CaCdGe (P4/nmm), at the lattice parameters of CaMgGe / DFT (PBEsol) / density of electronic states g(E) within roughly 0.2 eV on either side of the Fermi level 0.210 states/eV per atom
Ti2CuAg3 (P-6m2), +1.5% biaxial strain parallel to (11-20), zero out-of-plane strain / LDA (VWN) / density of electronic states g(E) within roughly 0.2 eV on either side of the Fermi level 0.806 states/eV per atom
BaCu2InS4 (I-42m) / optB88-vdW / density of electronic states g(E) within roughly 0.2 eV on either side of the Fermi level 0.415 states/eV per atom
LuFe2Si2 (I4/mmm) / TM / density of electronic states g(E) within roughly 0.2 eV on either side of the Fermi level 0.996 states/eV per atom